DFT results

crystal, space group, case, method, remark, result
Cd₂Ge₂AsP₃, C2, -1% axial strain in the [100] direction, vdW-DF-cx, -, strain energy 0.492 meV atom⁻¹; applied uniaxial stress (σ > 0 for tension) -0.658 GPa
Ru, -, -1.5% axial strain in the [112̄0] direction, HSE06, doubtful, strain energy 5.947 meV atom⁻¹
Ga₂Cu₂STe₃, C2, "ε_biax = +2% in the (001) plane, all other strains zero", PET-MAD-S 1.6 (machine-learned potential), -, strain energy 8.006 meV atom⁻¹; average of the two in-plane principal stresses (tension taken as positive) 2.449 GPa
ilmenite-type MnNaCl₃, -, +3% (112̄0) biaxial strain, SevenNet-l3i5 (machine-learned potential), -, strain energy 5.436 meV atom⁻¹; average of the two in-plane principal stresses (tension taken as positive) 1.163 GPa